Computed values

Mn2IrO6 (manganese iridium oxide) (P-421m, tetragonal) by r2SCAN+U => V/N 9.7 A^3/atom
Ca2Ga(CN2)2N (P21, monoclinic) by r²SCAN => V/N 13.6 A^3/atom
TiTaF7 (titanium tantalum fluoride) (Fmmm, orthorhombic) by r2SCAN+U+rVV10 => V/N 15.6 A^3/atom
GaReI6 (P-1) by r2SCAN+rVV10 => V/N 41.6 A^3/atom
SrMgFe2 intermetallic (Cmmm, orthorhombic) by r²SCAN => V/N 23.7 A^3/atom
TeS4O14 (P21/c, monoclinic) by r2SCAN+D4 => V/N 13.3 A^3/atom
MgVSiO4 (P4122, tetragonal) by r²SCAN => V/N 9.6 A^3/atom
Co3Au (Pmmn) by r²SCAN => V/N 12.6 A^3/atom
Al3O4 (aluminum oxide) (C2/m, monoclinic) by r²SCAN => V/N 10.4 A^3/atom
Co3Ni3Cu intermetallic (P2/m, monoclinic) by r²SCAN => V/N 10.7 A^3/atom
VAu intermetallic (I41/amd, tetragonal) by r²SCAN => V/N 16.1 A^3/atom
ZnHfS3 (zinc hafnium sulfide) (P21/m, monoclinic), treated as non-magnetic by r2SCAN+rVV10 => V/N 21.6 A^3/atom